According to DFT (r2SCAN), AgAlSiS$_4$ (No. 82) has a bulk modulus of 44 GPa.